Computed values

| Crystal | Symmetry | Functional | Shear modulus [GPa] | Young modulus [GPa] |
|---|---|---|---|---|
| alpha-HgS | P3121 | r2SCAN meta-GGA | 11 | 28 |